DFT results

BaTiO₃-based perovskite alloy with 1 Ga on the Ti sublattice and 1 F on the O sublattice per 8 formula units, lowest arrangement found, stress-free, space group Cm, pseudocubic axes a ≤ b ≤ c, single domain at 0 K and fixed strain by GGA-PBEsol (remark: the same calculation in r2SCAN+rVV10 missed its lab check; seems to include a switch that may be irreversible; the cell is polar, so this may be a frozen ferroelectric's response) -> b-axis relative permittivity between −1 and +1 MV/cm 179, ΔP_b at 1 MV/cm (stiffer polarity) 6.60 μC cm⁻², energy storage density at 1 MV/cm along b, in the stiffer direction 2.82 J/cm³, induced dipole moment per unit volume at 1 MV/cm along the dielectrically softer sense of b 24.99 μC cm⁻², b-axis energy storage density (ESD) at 1 MV/cm in the softer sense 3.70 J/cm³
yttrium ad-atom on a free-standing single sheet of hexagonal BN by rev-vdW-DF2 (remark: the conduction band edge is a weakly bound state; such values missed their lab check) -> (2+/1+) double donor level below the conduction band 5.53 eV, (1+/0) donor level below the conduction band 2.55 eV
body-centered cubic W, P at a substitutional site by GGA-PBEsol (remark: this method missed its lab check) -> relaxation volume -3.8 Å3, dE_f/dε for biaxial strain in the (110) plane, tension positive 89 meV/%, ∂E_form/∂ε for [100] uniaxial loading with free lateral relaxation, tensile strain positive 34 meV/%
fragmentation of surface-bound Mo(NH₃)Cl₄ into surface-bound MoCl₄ and NH₃ on the (001) face of beta-Mo₂N terminated by molybdenum and nitrogen by rev-vdW-DF2 (remark: this method puts whole depositions too far uphill; the program warned about an electronic state) -> reaction energy relative to isolated adsorbed species, without coadsorbate interactions -0.12 eV